Crystal & Space group & Theory & Result \\
\hline
BaSr3Zn2 & P4mm & DFT-r2SCAN & mean Bader effective charge Q$_B$ of Ba 0.79 e; mean Bader effective charge Q$_B$ of Sr 0.94 e; mean Bader effective charge Q$_B$ of Zn -1.81 e \\
C$_{15}$H$_{13}$Cl$_2$NO$_2$ & P-1, #2 & r2SCAN+rVV10 & mean Bader effective charge Q$_B$ of C 0.19 e; mean Bader effective charge Q$_B$ of H 0.09 e; mean Bader effective charge Q$_B$ of O -1.20 e; mean Bader effective charge Q$_B$ of N -1.26 e; mean Bader effective charge Q$_B$ of Cl -0.24 e \\
BaRh$_6$Ga$_{12}$ & R-3m, #166 & DFT-r2SCAN & mean Bader effective charge Q$_B$ of Ba 1.27 e; mean Bader effective charge Q$_B$ of Rh -0.91 e; mean Bader effective charge Q$_B$ of Ga 0.35 e \\
K$_2$VO$_2$F$_3$ & Pnma, #62 & DFT-r2SCAN & mean Bader effective charge Q$_B$ of K 0.89 e; mean Bader effective charge Q$_B$ of V 2.34 e; mean Bader effective charge Q$_B$ of O -0.92 e; mean Bader effective charge Q$_B$ of F -0.77 e \\